First-principles data

We ran DD-RSH-CAM on substitutional As on the O site (As_O) in rutile TiO2 (remark: this charge state isn't settled) and found that its minimum As–O interatomic distance in charge state +7 is 1.65 angstrom and its off-center distance of the As dopant, charge state +7 is 1.68 angstrom.
When substitutional F on the O site neighboring substitutional F on the O site (F_O–F_O) in θ-Al2O3 (C2/m, No. 12) (charge -1, spin 1/2, on the O site with 3 Al at a mean 1.83 Å and the O site with 3 Al at a mean 1.79 Å, about C1 symmetry, nucleus: Al with 5 O at 1.88 to 2.04 Å, 2.86 Å from the atom with the most spin) is calculated with r²SCAN on HSE06 geometries (remark: the isotropic part lacks core polarization), the isotropic component of the aluminum-27 hyperfine interaction is 560 MHz and the b(²⁷Al) = (A∥ − A_iso)/2 is 20.8 MHz.
We ran r²SCAN on HSE06 geometries on substitutional Y on the Ge site neighboring substitutional Al on the Ge site (Y_Ge–Al_Ge) in alpha-quartz GeO2 (P3121, No. 152) (charge -1, spin 1/2, about C1 symmetry, nucleus: O with 1 Ge at 1.71 Å and 1 Al at 1.72 Å, 2.62 Å from the atom with the most spin) and found that its ¹⁷O quadrupole coupling constant is -5.14 MHz and its spin-up minus spin-down electron count in the atom's Voronoi cell is 0.087 electrons.
When an O atom (bonded to 3 Ga; 2.64 Å from the defect) (the lower in shift of 2 such) at an O vacancy with one H 4.0 Å away (charge +1; as H on metal; the missing O was bonded to 3 Ga; the metals nearest to the vacant site are Ga at 1.7 Å, Ga at 2.1 Å, Ga at 2.4 Å, Ga at 3.0 Å and Ga at 3.4 Å) in Ga-Zn-O in the amorphous phase (Ga:Zn at. ratio 5:1) is calculated with r2SCAN (remark: not checked against measurements; a learned potential made the glass; includes a lasting rearrangement of the glass; without the cell's charged background, about 0.2 eV higher per unit of positive charge; with the core hole its sign may differ), the initial-state ΔBE(O 1s) vs. the O mean in the defect-free film is -0.39 eV and the O 1s binding energy shift in the initial-state approximation, relative to the same atom without the defect is 0.12 eV.
When a Co interstitial (Co_i) in cubic Y2O3 (Ia-3, No. 206) is calculated with DD-RSH-CAM (remark: a lower state may be missing; the carriers may be the host's own; a charge may not be stable; a further charge may be stable; this method missed its lab check), the highest stable defect charge state is 5 e and the lowest stable defect charge state is -3 e.
When nitrogen outdiffusion at the copper (110) surface (N areal density 1.8 nm⁻², from the energetically preferred site 2.15–4.3 Å below the surface to that in the top 2.15 Å) is calculated with RPBE + harmonic transition-state theory on rescaled rev-vdW-DF2 geometries and vibrations (remark: the same calculation in rev-vdW-DF2 missed its lab check; a whole plane shifted sideways, so it may depend on the slab's size), the log₁₀[k(200 °C)/s⁻¹] is 6.1, the log₁₀[k(300 °C)/s⁻¹] is 7.4 and the log₁₀[k(400 °C)/s⁻¹] is 8.2.
When wurtzite AlN co-doped with Ca (16.7% of cation sites) and Zr (16.7% of cation sites) ((0001) epitaxial film, biaxial strain of -2%, alloy modelled by one Al32Ca8Zr8N48 SQS, spatially uniform P reversal passing through hexagonal BN-like layers) is calculated with HSE06 on r²SCAN+rVV10 geometries (remark: not checked against measurements), the transition-state energy for polarization switching, relative to the initial polar state is 421.7 meV per formula unit.
When an ordered monolayer of the phosphonic acid C18H39O3P (R-PO(OH)2 → RPO3H* + ½ H2, R = octadecyl) on clean titanium (0001) surface is calculated with rev-vdW-DF2 (remark: not checked against measurements; r2SCAN+rVV10's magnetism here may be an artefact; a small difference, which magnifies errors; at one density or more, a packing that reacted further is lower, so the layer may not last; at one density or more, without spin, though the layer may be magnetic; at one density or more, a packing with broken molecules is lower, so the layer may not last), the incremental reaction energy per added molecule (3.37 → 3.85 nm⁻², negative if exothermic) is -3.3 eV.
When the reaction Ge-Se + H2 → Ge-H + H-Se of one molecule with one Ge-Se bond in GeSe2 with an amorphous structure (attack on Ge bonded to 4 Se, cleaving one typical 2.36 Å bond to Se that bridges 2 Ge at 102°) is calculated with transition-state theory on r²SCAN+rVV10 (remark: not checked against measurements; a learned potential made the glass; no tunnelling or back reaction), the log10 of the pre-exponential factor in s⁻¹ at 900 °C, including the zero-point contribution is 12.1.
We ran r²SCAN+rVV10//rev-vdW-DF2 on SiN(CH3)2/NiSi(010) (Ni/Si-terminated, axis convention b < a < c) (remark: the same calculation in rev-vdW-DF2 missed its lab check) and found that its formation energy w.r.t. CH4(g) + NH3(g) + SiH4(g) + H2(g) is 0.20 eV.
When the reaction O-H* + Ni(iPr-amd)2 → O-Ni(iPr-amd)* + HiPr-amd (first ligand exchange; iPr-amd = N,N'-diisopropylacetamidinato) on hydroxylated m-HfO2(-111) with 2.3 terminal and 2.3 bridging OH groups per nm² (1.31 nm² slab cell) is calculated with HSE06-D3(BJ)//r²SCAN+rVV10 (remark: not checked against measurements; crowded by its periodic images), the adsorption energy prior to reaction, negative for binding is -2.14 eV.
When substitutional Re on the Zr site (Re_Zr) in ordered Hf0.5Zr0.5O2 (P-1, No. 2) (ordered alloy, under the most favorable growth conditions for the defect, Δμ_Re = 0 eV and Δμ_Zr = -6.31 eV relative to the elemental phases) is calculated with r²SCAN with HSE06 band edges (remark: not checked against measurements), the formation energy E_f of the defect with charge +3 for a Fermi level at the top of the valence band is -4.86 eV, the formation energy E_f of the defect with charge +2 for a Fermi level at the top of the valence band is -3.50 eV, the formation energy E_f of the defect with charge +1 for a Fermi level at the top of the valence band is -1.60 eV, the formation energy E_f of the defect with charge 0 for a Fermi level at the top of the valence band is 1.40 eV, the formation energy E_f of the defect with charge -1 for a Fermi level at the top of the valence band is 5.93 eV and the formation energy E_f of the defect with charge -2 for a Fermi level at the top of the valence band is 10.57 eV.
When a free-standing (0001) film of 6 cation layers cut from wurtzite (P63mc) GaN (2×2 cell, with 4 × (F⁻ added on the positive face and H⁺ added on the negative face) per 35 Å² cell) is calculated with PBEsol on r²SCAN+rVV10 geometries (remark: not checked against measurements; the relaxation didn't fully converge; unsure, as the film's gap is nearly or fully closed in r2SCAN+rVV10; sensitive to the arrangement of H), the E_vac(P+ face) − E_vac(P− face) is 6.11 eV.
When a Zn atom (bonded to 3 O and 1 H; to 4 O without the defect; 1.72 Å from the defect) at an O vacancy holding one H (charge -1; as H on metal; the missing O was bonded to 2 Ga and 1 Zn; nearest metals Ga at 1.4 Å, Ga at 1.6 Å, Zn at 1.7 Å, Zn at 3.2 Å and Zn at 3.3 Å) in Ga-Zn-O in the amorphous phase (Ga:Zn at. ratio 1:5) is calculated with r2SCAN (remark: not checked against measurements; a learned potential made the glass; it may ionize in a larger cell; metals trap two of the electrons, and in HSE06 such forms are almost never as stable as charge +1; without the cell's charged background, about 0.2 eV higher per unit of positive charge; with the core hole its sign may differ), the initial-state ΔBE(Zn 1s) vs. the Zn mean in the defect-free film is 0.34 eV and the Zn 1s binding energy shift in the initial-state approximation, relative to the same atom without the defect is 0.49 eV.
When Pb at the bcc Mo Σ5 (310)[001] symmetric tilt GB (one segregated atom for every 0.78 nm² of boundary) is calculated with RPBE (remark: only its sign in r2SCAN was checked against measurements), the solute-induced change in the work of separation per solute atom in the Rice-Wang model, lowest-energy site on either fracture surface (negative = embrittling) is -2.96 eV.
When a Zn atom (bonded to 4 O; to 3 O without the defect; 2.95 Å from the defect) at an O vacancy holding one H (charge +1; as H on metal; the missing O was bonded to 2 Ga and 1 Zn; nearest metals Ga at 1.8 Å, Ga at 2.7 Å, Zn at 3.0 Å, Zn at 3.5 Å and Ga at 3.6 Å) in Ga-Zn-O in the amorphous phase (Ga:Zn at. ratio 1:1) is calculated with LAK on r²SCAN geometries (remark: such values missed their lab check; a learned potential made the glass), the C_Q(⁶⁷Zn) is -28.3 MHz.
We ran RPBE on rescaled rev-vdW-DF2 geometries on S in place of one Ta atom 0.6 Å below the N-terminated ε-TaN(10-11) surface (S relaxes off the site) (remark: the same calculation in rev-vdW-DF2 missed its lab check on pure metals; metastable, as the impurity lies over 1 eV lower away from the site) and found that its S-for-Ta substitutional energy with μ(S) = E(H2S, gas) − E(H2, gas) and μ(Ta) = E(solid Ta) per atom is 1.07 eV.
We ran transition-state theory on r²SCAN+rVV10 on the reaction CH3* + H* → CH4(g) (recombinative desorption) at an adatom and the nearest rest atom (N-CH3 and In-H) on otherwise hydrogen-terminated InN(0001) 2×2 surface with nitrogen adatoms (1.30 nm² slab cell) (remark: this method missed its lab check on barriers; a lower path may exist) and found that its log10 k (k in s⁻¹) at 400 °C is -15.2, its log10 k (k in s⁻¹) at 550 °C is -9.9 and its log10 k (k in s⁻¹) at 700 °C is -6.2.
We ran PBEsol on rescaled r²SCAN geometries on a S interstitial (S_i) in W (Pm-3n, No. 223) (in equilibrium with H2S and H2 at 1 bar each, compound phases excluded) (remark: not checked against measurements) and found that its log10 of the equilibrium concentration of dissolved S in atoms per host atom at 100 °C is -53.4, its log10 of the equilibrium concentration of dissolved S in atoms per host atom at 400 °C is -31.0 and its log10 of the equilibrium concentration of dissolved S in atoms per host atom at 800 °C is -20.5.
We ran DD-PBE0 on amorphous indium zinc oxide (1:3 In:Zn) with one O replaced by F (where the host O atom was bonded to In at 2.08, 2.11 and 2.35 Å and to Zn at 2.15 Å) (remark: a learned potential made the glass; not checked against measurements; one site in one model) and found that its Fermi level, counted upwards from the conduction band minimum, at which the ion takes two electrons and parts into a neutral O vacancy and a distant ion (charge +1) is 0.27 eV.
We ran r2SCAN on substitutional Cr on the Si site (Cr_Si) in zircon-type ZrSiO4 and found that its minimum Cr–O interatomic distance in charge state -2 is 1.88 angstrom and its off-center distance of the Cr dopant, charge state -2 is 0.00 angstrom.
We ran rev-vdW-DF2 on an ordered monolayer of the amine C6H7N (R-NH2 → RNH2*, R = phenyl) on clean tantalum (110) surface (5.21 molecules per square nanometre, with 2 in the computational cell) (remark: this kind of calculation missed its lab check; not every molecule is bonded to the surface) and found that its z_max(molecules) − z_max(uncoated surface), excluding H atoms is 7.3 angstrom.
When the reaction Al(EtCp)Cl* → AlCl* + (EtCp)* on Al-terminated Ni2Al3(10-11) is calculated with rev-vdW-DF2 (remark: this method missed its lab check; DFT didn't follow the whole path), the energy barrier for the surface reaction from the adsorbed initial state is 0.60 eV.
When a surface In atom (bonded to 3 As, and to N of the adsorbate; 0.4 Å below the adsorbate-free surface's top heavy atom) beside intact adsorbed SiMe2(NMe2)2 on bare In0.5Ga0.5As(110) (coverage 0.69 per nm²) is calculated with PBEsol ΔSCF on r²SCAN+rVV10 geometries (remark: its lab check passed, but had no case like this; the alloy is an ordered stand-in; its calibration, in a metal, may not carry over), the In 3d5/2 core-level binding energy (CLBE, from the surface's pre-adsorption vacuum level, aligned to one measured peak) is 449.00 eV.
When solute Ir atoms in CoSi2 (Fm-3m, No. 225) (rich limits from the elemental reference phases or the onset of spontaneous vacancy formation, neglecting secondary compound phases) is calculated with PBEsol on r²SCAN geometries (remark: the same calculation in r2SCAN missed its lab check; this route is in doubt), the activation energy for Co-vacancy-mediated diffusion at equilibrium under Co-rich conditions, referenced to the most stable site is 5.65 eV, the activation energy for Si-vacancy-mediated diffusion at equilibrium under Co-rich conditions, referenced to the most stable site is 4.19 eV, the activation energy for Co-vacancy-mediated diffusion at equilibrium under Si-rich conditions, referenced to the most stable site is 2.95 eV and the activation energy for Si-vacancy-mediated diffusion at equilibrium under Si-rich conditions, referenced to the most stable site is 6.70 eV.
We ran HSE06 on r²SCAN geometries on an In atom (bonded to 5 O; 3.42 Å from the defect) at interstitial H (charge +1; as a hydroxyl; nearest metals In at 2.5 Å, In at 2.6 Å, In at 2.7 Å, Ga at 2.7 Å and Zn at 3.0 Å) in amorphous In-Ga-Zn oxide (In:Ga:Zn = 5:1:6) (remark: such values missed their lab check, which had only other elements; a learned potential made the glass) and found that its ¹¹⁵In NQCC (C_Q) is -146 MHz.
When the etch step (*Ge)2(*GeH)Si(OH) + H2O(g) + H2O(g) → (*Ge)2Si(OH)2 + *GeH2 + H2O(g) (H2O breaking the Si-Ge dimer bond, with a second H2O as the proton's relay) on OH/H-terminated Si0.5Ge0.5(100) (OH on Si and H on Ge in each dimer, alternating sides of the row) (attack on the 2.46 Å bond of the Si with pre-reaction bonds to O (1.66 Å) and Ge (2.39, 2.39, 2.46 Å), in a cell of 1.22 nm²) is calculated with r²SCAN+rVV10 (remark: not checked against measurements; one random arrangement of the alloy), the pre-reaction coadsorption energy of the two molecules (negative values indicate binding) is -1.35 eV, the energy of reaction for infinitely separated reactants and products is -1.01 eV, the reaction energy from separated reactants to separated products at the most favorable site found is -1.07 eV, the energy change on forming the adsorbed products from the separated reactants is -1.35 eV and the desorption energy E_des of the volatile product is 0.34 eV.
We ran DD-r²SCAN on substitutional Ge on the Zr site neighboring substitutional C on the O site (Ge_Zr–C_O) in m-ZrO2 (global-minimum configuration found for each charge state) (remark: not checked against measurements) and found that its relaxation volume (charge state +2, electron reservoir at the VBM) is 6.1 Å^3, its Ω_rel for q = +2 with EF at the conduction-band minimum is 6.7 Å^3, its rate of change of the formation energy with equibiaxial tensile strain in (001), charge +2, Fermi level at the top of the valence band is 49 meV/% and its strain derivative of the defect formation energy under uniaxial tension along [100], charge state +2, Fermi level at the VBM is 85 meV/%.
We ran HSE06 on r²SCAN geometries on a Ga atom (bonded to 5 O at 1.86 to 2.04 Å) in glassy Ga2O3 (defect-free, melt-quenched sample 5) (remark: such values missed their lab check; a learned potential made the glass) and found that its ⁷¹Ga quadrupole coupling C_Q (eQV_zz/h) is -13.4 MHz.
When an O vacancy with added 2 H near the interface of amorphous Al2O3 on monolayer MoS2 (1.5 Å into the amorphous Al2O3 from interface 1) is calculated with r²SCAN+rVV10 (remark: one site in one model; includes a wider rearrangement of the stack; a lower structure may be missing; the passivant doesn't stay bonded at the defect; an unsure charge correction; not checked against measurements), the binding energy (positive if bound) relative to 2 separate atoms of interstitial H 6.5 Å into the amorphous Al2O3 (Fermi level at the VBM of monolayer MoS2) is -0.36 eV and the binding energy (positive if bound) relative to 2 separate atoms of interstitial H 6.5 Å into the amorphous Al2O3 (Fermi level at mid-gap of monolayer MoS2) is -0.36 eV.
We ran PBE0-D3(BJ)//ωB97X-D3(BJ) on the reactant complex (RC) for the ligand-exchange reaction W(CH3)3Cl3 + Al(CH3)3 → W(CH3)4Cl2 + Al(CH3)2Cl in the gas phase (S = 0) (remark: not checked against measurements) and found that its H_rel (298 K, separated reactants as zero) is -39.3 kJ mol⁻¹.
We ran PBEsol on antipolar orthorhombic (Pbca) ZrO2 with Ge on 3.12% of the cation sites and Sn on 3.12% of the cation sites (stress-free, one quasi-random Zr30GeSnO64 cell) (remark: not checked against measurements) and found that its shortest edge length of the pseudo-cubic unit cell is 5.018 angstrom, its bpc (apc ≤ bpc ≤ cpc) is 5.064 angstrom and its longest pseudocubic axis is 5.233 angstrom.